Calculated properties

* amorphous Ge31Si15Sb14Se20.4S19.6: HSE06 hybrid DFT (remark: a learned potential made the glass) calculated band gap excluding tail states 1.74 eV